DFT results

1. β-AlCuCl4: r2SCAN+rVV10 magnetic moment 0.0 μB per atom
2. Ba2TlTeO6 (I4/m): r2SCAN, from the optical spectrum plasma energy of the free electrons 2.85 eV
3. NiMgF6 (R-3): r2SCAN meta-GGA Fröhlich coupling α of the electrons 6.82, Fröhlich coupling α of the holes 5.36, binding of the holes' large polaron 357.2 meV, mean energy of the longitudinal polar phonons 61 meV, electronic permittivity behind the polarons 2.98, static permittivity behind the polarons 5.4
4. MoZnBa3O7 (Cmcm): r2SCAN meta-GGA magnetic moment 0.0 μB per atom
5. tetragonal TiSnO3 (P4mm): r2SCAN+rVV10 electron effective mass 1.24 electron masses
6. GeSbTe2I (P-3m1): r2SCAN+D4 calculated Kane energy of the transition across the least direct gap 3.01 eV, calculated height of the onset of absorption above the band gap 0.05 eV
7. Li9Br7Cl2 (Fm-3m): r2SCAN+rVV10 magnetic moment 0.0 μB per atom
8. Al2LaGe2 (P-3m1): linear response in r2SCAN electron-phonon coupling λ 0.38
9. SnPtLu (P-62m): isotropic Eliashberg theory in PBEsol superconducting temperature by isotropic Eliashberg theory 0.0 K
10. LuB6 (Pm-3m): r2SCAN meta-GGA ratio of the second-greatest to the greatest of the three principal plasma energies 1
11. PON (P32), wavelength: 1064: crystal optics for second-harmonic generation (r2SCAN's bands, shifted to HSE06's gap) walk-off of the best phase-matched direction at 1064 nm 0.7 degrees, birefringence at 1064 nm 0.027, shortest phase-matched harmonic 450 nm
12. CaSeO4 (I41/a): HSE06+D3 calculated least direct gap 6.09 eV, density 4.19 g/cm³, energy above competing phases -113 meV/atom; vs expt.: density 3.93 g/cm³ (tetragonal)
13. MoZr5Sb2 (I4/mcm): DFT (PBEsol) spin polarisation of the current, negative for the minority spin 0.0 %, ratio of the highest to the middle plasma frequency 1.6
14. Al3Mn2Th (P6/mmm): r2SCAN meta-GGA root-mean-square Fermi velocity 4.93 10⁵ m/s, excess of the majority spin's squared plasma frequency over the minority's 3.8 eV²
15. InSeBr (C2/m): r2SCAN+rVV10, averaged at 300 K mean hole mass 1.01 mₑ
16. CsScO2 (P63/mmc), carriers: electrons: a model fitted to full electron-phonon transport (PBEsol, on bands fitted to HSE06's) best power factor with electrons, as a mean over directions, by a model fitted to full matrix elements 8.4 μW/(cm K²)